crystal	symmetry	functional	elastic Debye temperature [K]
GaAlSb2	R3m	AM05	273.3